amorphous SiO2 surface with an OH density of 4.1 nm⁻², reaction Mo(CO)6 → Mo(CO)5* + CO at a full inhibitor layer of butylphosphonic acid (bound by BuPO3H2 + OH* → PC4H10O3* + H2O; 3.4 per nm²), surface cell area 1.45 nm², p = 10 Pa by transition-state theory on rev-vdW-DF2//r2SCAN+rVV10 (remark: not checked against measurements; from a constrained structure, not a true saddle; one patch of a glass that a learned potential made; the slab has a lower form; with estimated vibrations) → log10 of the net rate per site in s⁻¹, ignoring competing reactions (150 °C) -24.9, log10 of the net rate per site in s⁻¹, ignoring competing reactions (250 °C) -20.3, log10 of the net rate per site in s⁻¹, ignoring competing reactions (350 °C) -17.1
bare amorphous Al2O3 surface, reaction Ru(EtCp)2 → Ru(EtCp)* + EtCp* (Ru(EtCp)2 = bis(ethylcyclopentadienyl)ruthenium), surface cell area 1.11 nm², p = 10 Pa by transition-state theory on rev-vdW-DF2//r2SCAN+rVV10 (remark: this method missed its lab check on sticking probabilities; includes a rearrangement of the surface; one patch of a glass that a learned potential made; the product can fall back, so it assumes a further step that takes 1 s; the saddle covers only part of the step) → log10 of the net rate per site in s⁻¹, ignoring competing reactions (150 °C) -20.4, log10 of the net rate per site in s⁻¹, ignoring competing reactions (250 °C) -17.0, log10 of the net rate per site in s⁻¹, ignoring competing reactions (350 °C) -16.4, log10 of the net rate per site in s⁻¹, ignoring competing reactions (450 °C) -16.0
amorphous TiO2 with 4.1 OH per nm², reaction O-H* + Ru(tmm)(CO)3 → O-Ru(CO)3(tmm·H)* (Ru(tmm)(CO)3 = tricarbonyl(trimethylenemethane)ruthenium) at a full inhibitor layer of aniline (bound by aniline + OH* → C6H6N* + H2O; 2.7 per nm²), less one molecule per cell,, 1.46 nm² cell, gas at 10 Pa by transition-state theory on HSE06-D3(BJ)//r2SCAN+rVV10 (remark: not checked against measurements; an unconfirmed saddle; one patch of a glass that a learned potential made; the product can fall back, so it assumes a further step that takes 1 s; with estimated vibrations) → log10 of the net rate per site in s⁻¹, ignoring competing reactions (150 °C) -4.0, log10 of the net rate per site in s⁻¹, ignoring competing reactions (250 °C) -5.9, log10 of the net rate per site in s⁻¹, ignoring competing reactions (350 °C) -7.2
Ge(100)-(2×1), with one H on each dimer atom, reaction Ge-H* + SiH3Cl → Ge-SiH2Cl* + H2, 1.28 nm² cell, gas at 10 Pa by transition-state theory on r2SCAN+rVV10 (remark: this method missed its lab check on sticking probabilities; with estimated vibrations) → log10 of the net rate per site in s⁻¹, ignoring competing reactions (150 °C) -18.5, log10 of the net rate per site in s⁻¹, ignoring competing reactions (250 °C) -14.8, log10 of the net rate per site in s⁻¹, ignoring competing reactions (350 °C) -12.2, log10 of the net rate per site in s⁻¹, ignoring competing reactions (450 °C) -10.3
hydroxylated wurtzite ZnO(0001) (5.6 bridging OH/nm²), reaction OH* + aniline → NHPh* + H2O, surface cell area 1.08 nm², p = 10 Pa by transition-state theory on r2SCAN+rVV10 (remark: this method missed its lab check on sticking probabilities; includes a rearrangement of the surface; no saddle was found; the polar slab has an unscreened field) → log10 of the net rate per site in s⁻¹, ignoring competing reactions (150 °C) 1.5, log10 of the net rate per site in s⁻¹, ignoring competing reactions (250 °C) 4.1, log10 of the net rate per site in s⁻¹, ignoring competing reactions (350 °C) 4.3, log10 of the net rate per site in s⁻¹, ignoring competing reactions (450 °C) 4.2
bare C54-TiSi2(001), reaction MoO2Br2 → MoO2* + Br* + Br* (in which further bonds part too), 1.57 nm² cell, gas at 10 Pa by transition-state theory on r2SCAN+rVV10 (remark: this method missed its lab check on sticking probabilities; a lower path may exist; includes a rearrangement of the surface; its electronic state is in doubt; other bonds change too; the slab has a lower form) → log10 of the net rate per site in s⁻¹, ignoring competing reactions (150 °C) 4.2, log10 of the net rate per site in s⁻¹, ignoring competing reactions (250 °C) 4.1, log10 of the net rate per site in s⁻¹, ignoring competing reactions (350 °C) 4.1, log10 of the net rate per site in s⁻¹, ignoring competing reactions (450 °C) 4.0
hydroxylated monoclinic ZrO2 (-111) surface with a bridging OH density of 4.5 nm⁻², reaction O-H* + RuCpEt(CO)2 → O-RuEt(CO)2* + CpH (RuCpEt(CO)2 = dicarbonyl(cyclopentadienyl)(ethyl)ruthenium), surface cell area 1.33 nm², p = 10 Pa by transition-state theory on HSE06-D3(BJ)//r2SCAN+rVV10 (remark: r2SCAN+rVV10 missed its lab check on sticking probabilities) → log10 of the net rate per site in s⁻¹, ignoring competing reactions (150 °C) -8.9, log10 of the net rate per site in s⁻¹, ignoring competing reactions (250 °C) -6.6, log10 of the net rate per site in s⁻¹, ignoring competing reactions (350 °C) -5.0, log10 of the net rate per site in s⁻¹, ignoring competing reactions (450 °C) -3.8
amorphous HfO2 with 6.7 OH per nm², reaction SiMe(NMe2)3 → SiMe(NMe2)2* + NMe2* (SiMe(NMe2)3 = tris(dimethylamino)(methyl)silane), 1.19 nm² cell, gas at 10 Pa by transition-state theory on r2SCAN+rVV10 (remark: this method missed its lab check on sticking probabilities; one patch of a glass that a learned potential made; other bonds change too; the product can fall back, so it assumes a further step that takes 1 s; with estimated vibrations) → log10 of the net rate per site in s⁻¹, ignoring competing reactions (150 °C) -9.1, log10 of the net rate per site in s⁻¹, ignoring competing reactions (250 °C) -8.6, log10 of the net rate per site in s⁻¹, ignoring competing reactions (350 °C) -9.8, log10 of the net rate per site in s⁻¹, ignoring competing reactions (450 °C) -10.8